Computed values

When the band of the antisymmetric Hf-F stretch of F bonded to two Hf (mixed with the skeletal bend at Hf bonded to five F and O; one mode per cell) on amorphous HfO$_2$ with 6.7 × 10¹⁴ F atoms/cm² (cell covering 1.2 square nanometres) is calculated with PBEsol (remark: one small patch, and a learned potential made the glass), the ⟨d⟩ of the stretching bonds is 2.113 Å.

When the band of the Si-H stretch of SiH bonded to three Si (one mode per cell) at the reacting site after the step GeH4(g) → GeH3* + H* (at neighbouring atoms of two dimers in one row (bare Si and bare Ge)) on clean Si(001)-2×1 (2.4 nm² cell) is calculated with rev-vdW-DF2 (remark: the product may have lower forms), the ⟨d⟩ of the stretching bonds is 1.508 Å.

We ran rev-vdW-DF2 on the band of the O-H stretch of hydrogen-bonded OH bonded to Si (the highest in wavenumber of 3 such; one mode per cell) at the reacting site before the step O-H* + O-SiMe2(NMe2)* → (O)2SiMe2* + HNMe2 (earlier: SiMe2(NMe2)2 binds at O-H and loses NMe2 as HNMe2) on SiO$_2$ (amorphous, surface OH: 4.1 nm⁻²) (cell covering 1.5 square nanometres) (remark: one small patch, and a learned potential made the glass) and found that its ⟨d⟩ of the stretching bonds is 0.981 Å.

When the band of the O-H stretch of hydrogen-bonded OH bonded to two Al and Mo (the higher in wavenumber of 2 such; one mode per cell) at the reacting site after the step O-H* + MoOCl4 → O-MoOCl3* + HCl on hydroxylated alpha-Al$_2$O$_3$ (0001) carrying 15.3 × 10¹⁴ bridging OH/cm² (cell covering 1.4 square nanometres) is calculated with r2SCAN+rVV10 (remark: the product may have lower forms), the ⟨d⟩ of the stretching bonds is 0.973 Å, the axial component of the bond's Cartesian interatomic force constant is 43.1 eV/Å² and the H-bond contact distance between H and O is 1.94 Å.

We ran r2SCAN+rVV10 on the band of the symmetric N-C stretch of CH3 bonded to N (mixed with the rock of CH3 bonded to N; one mode per cell) at the reacting site after the step N-H* + SiMe2(NMe2)2 → N-SiMe2(NMe2)* + HNMe2 on β-Si3N4(0001) with 6.0 NH2 and 6.0 NH per nm² (1.5 nm² cell) (remark: the product may have lower forms) and found that its ⟨d⟩ of the stretching bonds is 1.452 Å, its axial component of the bond's Cartesian interatomic force constant is 20.6 eV/Å² and its fraction of the band's vibrational character from the assigned motion is 43 %.

When the band of the symmetric Ge-H stretch of GeH2 bonded to two Ge (2 modes per cell) at the reacting site before the step H* + H* → H2(g) (with both atoms from the first of two neighbouring top atoms that aren't dimerised (GeH-H and GeH-H); each site atom also has an outer H) on Ge(001)-(2×1) surface covered with adsorbed hydrogen (cell covering 2.6 square nanometres) is calculated with r2SCAN+rVV10, the ⟨d⟩ of the stretching bonds is 1.540 Å and the axial component of the bond's Cartesian interatomic force constant is 14.9 eV/Å².

When the band of the Ge-H stretch of GeH bonded to Ge and two Si (one mode per cell) at the reacting site after the step Si-H* + MoO2Cl2 → Si-MoO2Cl* + HCl on H-terminated Si$_{0.5}$Ge$_{0.5}$(100)-(2×1) (one H per dimer atom) (cell covering 1.2 square nanometres) is calculated with rev-vdW-DF2 (remark: one random arrangement of the alloy; the product may have lower forms), the ⟨d⟩ of the stretching bonds is 1.548 Å.

When the band of the antisymmetric C-H stretch of CH3 bonded to N (2 modes per cell) at the reacting site before the step NMe2* + H* → HNMe2 (earlier: HNMe2 dissociates at a bond to H) on uncovered (0001) face of ruthenium (cell covering 1.0 square nanometres) is calculated with PBEsol, the ⟨d⟩ of the stretching bonds is 1.108 Å.